Calculated properties

rev-vdW-DF2 gives the (100) surface of Au4Ag3In2 [C2/m] (8.8 Å film) a work function φ of 4.50 eV.
DFT (PBEsol) gives rhombohedral ZnYAsO [R-3m] a Debye characteristic temperature from elastic data of 384.1 K.